r²SCAN+rVV10 run on Ta₂WSnS₈ in P3m1, keeping the Ta₂WSnSe₈ lattice finished: lowest q = 0 optical phonon frequency ν_opt (minus sign if imaginary) = -85.49 cm-1
HSE06 run on CsScS₂ in P6₃/mmc, -4.5% [11̄00] uniaxial strain finished: V/N = 25.2 A^3/atom